Simulation summary

formula	space group	theory	volume [Å³/atom]
monoclinic tin ditelluride	P2_1/c	r²SCAN+D3(BJ)	37.2
trigonal Bi2In2Te5	P-3m1	vdW-DF-C09	32.3